We ran DFT-r2SCAN on VPdNi2Ge2 [P4mm, #99] and found that its volume is 13.3 Å³/atom.